DFT results

An H atom (neighbours Zn at 1.73 Å (which has 3 O), Ga at 1.78 Å (4 O); nearest O at 2.46 and 2.49 Å) at interstitial H (charge -1; as H on metal; nearest metals Zn at 1.7 Å, Ga at 1.8 Å, Ga at 3.0 Å, Zn at 3.3 Å and Ga at 3.3 Å) in amorphous InGaZnO4 (cooled at 3 K/ps) was studied in LAK on r²SCAN geometries (remark: such values missed their lab check, which had only other elements; a learned potential made the glass; usually not the lowest form at this charge; includes a lasting rearrangement of the glass), where its ²H C_Q equals 0.064 MHz and its EFG tensor asymmetry equals 0.22.